Computed values

- monoclinic CdHg2Te3 (space group No. 9), (010) face, t_film = 20.7 Å: DFT-r2SCAN IP 5.13 eV
- Lu4PdPt3Si4 (space group C2): DFT-r2SCAN avg. distance from Pt to its 3 NNs 2.350 angstrom, avg. distance from Pd to its 3 NNs 2.355 angstrom
- trigonal HfTi2TaN4 (space group No. 156): DFT-PBEsol electronic DOS in a window of about ±0.4 eV centered on the Fermi energy 0.365 states/eV per atom
- VCrPd14 (space group P4/mmm): DFT-r2SCAN electronic DOS in a window of about ±0.4 eV centered on the Fermi energy 1.186 states/eV per atom, degree of spin polarisation around EF 29.12 %, largest on-site spin moment 3.341 Bohr magnetons
- ScHfRhZn (space group P4mm): PET-OMat-S (machine-learned potential) (remark: without LO-TO splitting) highest Γ-point phonon frequency 231 cm-1
- GeSi2 (space group P63/mmc), neutral Ge vacancy, 36-atom cell, Si-rich: DFT-PBEsol energy of formation 2.33 eV
- trigonal V2PdAgS4 (space group No. 164), (11-20) face, t_film = 4.7 Å: r²SCAN+rVV10 (remark: doubtful: it includes the strain energy of another functional's geometry) γ_surf 1.26 J m⁻²
- MoNi5 (space group P-62m): PET-OMat-S (machine-learned potential) elastic constant C44 63.06 GPa, Poisson's ratio νH in the Hill approximation 0.334, vL (polycrystal) 5.861 km/s, polycrystalline transverse sound velocity 2.924 km/s, θD from elastic constants 433.1 K
- hexagonal RbScTe2 (space group No. 194), neutral Rb vacancy defect, 32-atom cell, μi = μi(pure element): MACE-MPA-0 (machine-learned potential) energy of formation 1.71 eV
- SrCo2Ga9 (space group P6/mmm): DFT (LDA) (remark: doubtful) electronic DOS in a window of about ±0.4 eV centered on the Fermi energy 0.258 states/eV per atom
- tetragonal Ti5MoCu2 (space group No. 139): DFT-HSE06 electronic DOS in a window of about ±0.2 eV centered on the Fermi energy 0.920 states/eV per atom
- orthorhombic Cu2GeSe3 (space group No. 36), (110) face, t_film = 11.7 Å: DFT-PBEsol electron affinity 4.73 eV